Simulation summary

With LDA, we obtain for Cu substituting for Sn in SnSb2Te4 (R-3m) (1 in 4) (remark: doubtful: it includes the strain energy of another functional's geometry) a substitution energy E_sub of 0.98 eV.
Calculations on Mo substituting for W (next to 6 S) in NbW3S6Se2 (Imm2) (1 in 6) with PET-OMat-S (machine-learned potential) (remark: doubtful: it includes the strain energy of another functional's geometry) yield a substitution energy E_sub of -0.12 eV.
Calculations on Be_{Ge} in α-PbO2-type GeO2 (1 in 16) with r²SCAN+D3(BJ)-ATM yield a substitution energy E_sub of 3.04 eV.
Calculations on Cd substituting for Sb in Cu4InSb (F-43m) (1 in 4) with r²SCAN+SOC (remark: doubtful) yield a substitution energy E_sub of -0.89 eV.
With r²SCAN, we obtain for As substituting for Sn in Cu2ZnSnS4 (I-42m) (1 in 4) a substitution energy E_sub of 1.70 eV.
With r²SCAN-L, we obtain for Ir substituting for As (site 3 of 4) in AsS2 (P21) (1 in 8) (remark: doubtful: it includes the strain energy of another functional's geometry) a substitution energy E_sub of 0.68 eV.
With PET-OMat-S (machine-learned potential), we obtain for Zn_{Pt} (site 4 of 4) in Pt9CuSn2 (P4/mmm, No. 123) (1 in 18) a substitution energy E_sub of -0.82 eV.
With r²SCAN, we obtain for Bi_{Sn} (7-fold site) in Ru3Sn7 (Im-3m, No. 229) (1 in 28) a substitution energy E_sub of 0.31 eV.
Calculations on Cl_{S} (next to 3 Cr and 1 In) in A-site-ordered spinel CuInCr4S8 (1 in 16) with HSE06 (remark: doubtful: it includes the strain energy of another functional's geometry) yield a substitution energy E_sub of 0.81 eV.
Calculations on Sb substituting for Sn (site 2 of 2) in Sn3Si5 (I-42m) (1 in 15) with r²SCAN (remark: doubtful) yield a substitution energy E_sub of 0.83 eV.
Calculations on P_{As} (next to 6 Os and 3 Zr) in ZrOsAs (P31m, No. 157) (1 in 9) with PET-MAD-S 1.6 (machine-learned potential) yield a substitution energy E_sub of -1.00 eV.
Calculations on Ca_{In} in D019 Ti3In (P63/mmc, No. 194) (1 in 6) with vdW-DF2 (remark: doubtful: it includes the strain energy of another functional's geometry) yield a substitution energy E_sub of 1.81 eV.
Calculations on Mg_{Zr} (6-fold site) in hexagonal ZrO (P-62m, No. 189) (1 in 18) with MACE-MPA-0 (machine-learned potential) yield a substitution energy E_sub of -0.79 eV.
Calculations on Zn substituting for Cu in V2PdCu (P4/mmm) (1 in 8) with r²SCAN+SOC yield a substitution energy E_sub of -0.26 eV.
With r²SCAN+SOC, we obtain for Mg_{Sc} (site 2 of 3) in Sc5PtAu4 (P4/mmm, No. 123) (1 in 20) (remark: doubtful: it includes the strain energy of another functional's geometry) a substitution energy E_sub of 0.40 eV.
Calculations on In_{Mg} in ordered Mg0.5Zn0.5S (P-4m2, No. 115) (1 in 8) with LDA (remark: doubtful: it includes the strain energy of another functional's geometry) yield a substitution energy E_sub of 3.07 eV.
With LDA, we obtain for Bi_{Te} (site 1 of 4) in ordered In0.875Ga0.125Te0.5Se0.5 (Pm, No. 6) (1 in 8) (remark: doubtful: it includes the strain energy of another functional's geometry) a substitution energy E_sub of 1.32 eV.
With MACE-MPA-0 (machine-learned potential), we obtain for Mo_{Zr} in ordered Hf0.5Zr0.5N (P-6m2, No. 187) (1 in 9) a substitution energy E_sub of 3.04 eV.
Calculations on Br_{S} (site 3 of 4) in ordered ZnS0.5Se0.375Te0.125 (P3m1, No. 156) (1 in 12) with HSE06 (remark: doubtful: it includes the strain energy of another functional's geometry) yield a substitution energy E_sub of 1.95 eV.
Calculations on Na_{K} in CsKZnSn (Amm2, No. 38) (1 in 8) with HSE06 (remark: doubtful: it includes the strain energy of another functional's geometry) yield a substitution energy E_sub of 0.28 eV.
With r²SCAN, we obtain for Se_{Sb} (site 1 of 2) in ordered InP0.75Sb0.25 (P1, No. 1) (1 in 4) (remark: doubtful) a substitution energy E_sub of -0.46 eV.
With PBEsol, we obtain for Ga substituting for Au (4-fold site) in La2IrAu3Al4 (C222) (1 in 9) a substitution energy E_sub of 0.40 eV.
With LDA, we obtain for Cd_{In} (site 3 of 3) in In3Ga3AlP7 (R3m, No. 160) (1 in 9) (remark: doubtful: it includes the strain energy of another functional's geometry) a substitution energy E_sub of 0.94 eV.
Calculations on C_{N} (site 4 of 4) in Mo7RuN8 (P3m1, No. 156) (1 in 16) with OFR2 (remark: doubtful: it includes the strain energy of another functional's geometry) yield a substitution energy E_sub of 1.20 eV.
With optPBE-vdW, we obtain for Pb_{V} in ZnV2O4 (I41/amd, No. 141) (1 in 8) (remark: doubtful: it includes the strain energy of another functional's geometry) a substitution energy E_sub of 4.53 eV.
Calculations on As_{O} in cubic antiperovskite Ca3GeO (1 in 7) with HSE06 (remark: doubtful: it includes the strain energy of another functional's geometry) yield a substitution energy E_sub of 6.77 eV.
Calculations on Sb substituting for Te (site 2 of 3) in SnSiTe3 (P-1) (1 in 18) with vdW-DF3-opt1 (remark: doubtful: it includes the strain energy of another functional's geometry) yield a substitution energy E_sub of 0.94 eV.
Calculations on Sb_{P} in a sheet of AgP2VS6 (1 in 4) with LDA (remark: not the ground state; doubtful: it includes the strain energy of another functional's geometry) yield a substitution energy E_sub of 1.54 eV.
With WC, we obtain for Cd substituting for Zn in La6CoZn2 (P-62m) (1 in 6) (remark: doubtful: it includes the strain energy of another functional's geometry) a substitution energy E_sub of -0.10 eV.
With MACE-MPA-0+D3(BJ) (machine-learned potential), we obtain for I_{S} in chalcopyrite CuGaS2 (1 in 16) a substitution energy E_sub of 1.29 eV.
Calculations on Cd_{Zn} in CaRhZn (C2/m, No. 12) (1 in 12) with PBEsol (remark: doubtful: it relaxed to a cell whose proportions differ from the given one's by over 8%) yield a substitution energy E_sub of 0.37 eV.
With LDA, we obtain for P_{N} in LaVN2 (P31, No. 144) (1 in 18) (remark: doubtful: it includes the strain energy of another functional's geometry) a substitution energy E_sub of 2.41 eV.